First-principles data

We ran DFT (r2SCAN) on Sr2Zn3Ga5 (P-4m2) (remark: metallic, and in good metals electrons carry most of the heat) and found that its ratio of bulk to shear moduli (K/G) is 1.95, its longitudinal wave velocity is 4.09 km s⁻¹, its vt is 2.26 km s⁻¹, its Debye-averaged speed of sound is 2.52 km s⁻¹, its Debye temp. is 275 K and its κ_min is 0.64 W m-1 K-1.

When alpha-strontium aluminate is calculated with DFT (r2SCAN), the ratio of bulk to shear moduli (K/G) is 1.77, the longitudinal wave velocity is 6.53 km s⁻¹, the vt is 3.70 km s⁻¹, the Debye-averaged speed of sound is 4.12 km s⁻¹, the Debye temp. is 513 K and the κ_min is 1.4 W m-1 K-1.

When triclinic Mg2Pd8Pt3 (P-1, #2) is calculated with DFT (r2SCAN) (remark: metallic, and in good metals electrons carry most of the heat), the ratio of bulk to shear moduli (K/G) is 3.10, the longitudinal wave velocity is 4.47 km s⁻¹, the vt is 2.12 km s⁻¹, the Debye-averaged speed of sound is 2.39 km s⁻¹, the Debye temp. is 288 K and the κ_min is 0.79 W m-1 K-1.

We ran DFT (r2SCAN) on tetragonal BaGaGe2Mg (I-4m2, #119) (remark: metallic, and in good metals electrons carry most of the heat) and found that its ratio of bulk to shear moduli (K/G) is 2.09, its longitudinal wave velocity is 3.89 km s⁻¹, its vt is 2.10 km s⁻¹, its Debye-averaged speed of sound is 2.34 km s⁻¹, its Debye temp. is 242 K and its κ_min is 0.54 W m-1 K-1.

When orthorhombic Ni2P3Ti4 (Amm2, #38) is calculated with DFT (r2SCAN) (remark: metallic, and in good metals electrons carry most of the heat), the ratio of bulk to shear moduli (K/G) is 1.73, the longitudinal wave velocity is 7.65 km s⁻¹, the vt is 4.37 km s⁻¹, the Debye-averaged speed of sound is 4.85 km s⁻¹, the Debye temp. is 613 K and the κ_min is 1.6 W m-1 K-1.

We ran r²SCAN+U on orthorhombic lanthanum ferrite (Imma, #74) and found that its ratio of bulk to shear moduli (K/G) is 2.32, its longitudinal wave velocity is 6.52 km s⁻¹, its vt is 3.41 km s⁻¹, its Debye-averaged speed of sound is 3.82 km s⁻¹, its Debye temp. is 494 K and its κ_min is 1.4 W m-1 K-1.

We ran r²SCAN+U on monoclinic F3FeNa2O4S (P21/m, #11) and found that its ratio of bulk to shear moduli (K/G) is 1.45, its longitudinal wave velocity is 4.65 km s⁻¹, its vt is 2.78 km s⁻¹, its Debye-averaged speed of sound is 3.08 km s⁻¹, its Debye temp. is 397 K and its κ_min is 1.1 W m-1 K-1.

We ran DFT (r2SCAN) on trigonal AgAl2Au2Sc (P-3m1, #164) (remark: metallic, and in good metals electrons carry most of the heat) and found that its ratio of bulk to shear moduli (K/G) is 2.57, its longitudinal wave velocity is 4.26 km s⁻¹, its vt is 2.15 km s⁻¹, its Debye-averaged speed of sound is 2.42 km s⁻¹, its Debye temp. is 278 K and its κ_min is 0.71 W m-1 K-1.

When Cu9Ga2Ge (P4/mmm) is calculated with DFT (r2SCAN) (remark: metallic, and in good metals electrons carry most of the heat), the ratio of bulk to shear moduli (K/G) is 2.78, the longitudinal wave velocity is 4.94 km s⁻¹, the vt is 2.44 km s⁻¹, the Debye-averaged speed of sound is 2.74 km s⁻¹, the Debye temp. is 354 K and the κ_min is 1.0 W m-1 K-1.

We ran DFT (r2SCAN) on orthorhombic Co3Y4Zn (Pmm2, #25) (remark: metallic, and in good metals electrons carry most of the heat) and found that its ratio of bulk to shear moduli (K/G) is 2.37, its longitudinal wave velocity is 4.14 km s⁻¹, its vt is 2.15 km s⁻¹, its Debye-averaged speed of sound is 2.41 km s⁻¹, its Debye temp. is 257 K and its κ_min is 0.60 W m-1 K-1.

We ran DFT (r2SCAN) on monoclinic Co3Ni4Pd (C2/m, #12) (remark: metallic, and in good metals electrons carry most of the heat) and found that its ratio of bulk to shear moduli (K/G) is 2.46, its longitudinal wave velocity is 5.76 km s⁻¹, its vt is 2.96 km s⁻¹, its Debye-averaged speed of sound is 3.31 km s⁻¹, its Debye temp. is 440 K and its κ_min is 1.3 W m-1 K-1.

When rhombohedral GaRh4Sn2Y (R-3m, #166) is calculated with DFT (r2SCAN) (remark: metallic, and in good metals electrons carry most of the heat), the ratio of bulk to shear moduli (K/G) is 3.75, the longitudinal wave velocity is 4.27 km s⁻¹, the vt is 1.90 km s⁻¹, the Debye-averaged speed of sound is 2.14 km s⁻¹, the Debye temp. is 247 K and the κ_min is 0.68 W m-1 K-1.

We ran r²SCAN+U on La2CoPdO6 (R-3) and found that its ratio of bulk to shear moduli (K/G) is 2.66, its longitudinal wave velocity is 5.90 km s⁻¹, its vt is 2.95 km s⁻¹, its Debye-averaged speed of sound is 3.31 km s⁻¹, its Debye temp. is 427 K and its κ_min is 1.2 W m-1 K-1.

When YbAl3(BO3)4 (R32) is calculated with DFT (r2SCAN), the ratio of bulk to shear moduli (K/G) is 2.49, the longitudinal wave velocity is 8.32 km s⁻¹, the vt is 4.26 km s⁻¹, the Debye-averaged speed of sound is 4.77 km s⁻¹, the Debye temp. is 685 K and the κ_min is 2.2 W m-1 K-1.

We ran DFT (r2SCAN) on hexagonal Al2AuHf6 (P-62m, #189) (remark: metallic, and in good metals electrons carry most of the heat) and found that its ratio of bulk to shear moduli (K/G) is 1.82, its longitudinal wave velocity is 4.30 km s⁻¹, its vt is 2.43 km s⁻¹, its Debye-averaged speed of sound is 2.70 km s⁻¹, its Debye temp. is 294 K and its κ_min is 0.68 W m-1 K-1.

When tetragonal Al3La2Pt4Sc (P-4m2, #115) is calculated with DFT (r2SCAN) (remark: metallic, and in good metals electrons carry most of the heat), the ratio of bulk to shear moduli (K/G) is 5.21, the longitudinal wave velocity is 3.85 km s⁻¹, the vt is 1.50 km s⁻¹, the Debye-averaged speed of sound is 1.70 km s⁻¹, the Debye temp. is 186 K and the κ_min is 0.51 W m-1 K-1.